* Ca9Sb3N2 (P-3m1): r2SCAN+rVV10 ε2 at 3 eV excluding the intraband (Drude) term 7.8, ε2 at 5 eV excluding the intraband (Drude) term 8.0
* cubic FeRuRhSi (F4̄3m): r2SCAN ε2 at 0.5 eV excluding the intraband (Drude) term 8.8, ε2 at 0.75 eV excluding the intraband (Drude) term 11, ε2 at 1 eV excluding the intraband (Drude) term 15, ε2 at 1.25 eV excluding the intraband (Drude) term 14, ε2 at 1.5 eV excluding the intraband (Drude) term 17, ε2 at 2 eV excluding the intraband (Drude) term 24